cyclo[C(O)CCH₂CH₂CHCCH₂CH₂]* + * → cyclo[C(O)CCHCH₂CHCCH₂CH₂]* + H* over Pt(111) was studied in r2SCAN+rVV10//rev-vdW-DF2 (remark: the same calculation in rev-vdW-DF2 missed its lab check), where its activation energy from the adsorbed reactant equals 0.42 eV.

A Zn atom (bonded to 4 O; 3.84 Å from the defect) at an O vacancy (charge +2; the missing O was bonded to 3 Ga; nearest metals Ga at 1.8 Å, Ga at 1.8 Å, Ga at 2.3 Å, Zn at 3.3 Å and Zn at 3.4 Å) in non-crystalline Ga-Zn oxide of metal composition Ga:Zn = 1:1 was studied in r2SCAN (remark: such values missed their lab check; a learned potential made the glass; includes a lasting rearrangement of the glass), where its zinc-67 quadrupolar coupling C_Q equals 29.8 MHz and its quadrupolar asymmetry parameter ηQ equals 0.86.